Calculated properties

Within HISS, Rh4As4SO3 in Cm is found to have a theoretical minimum vertical band gap of 1.813 eV.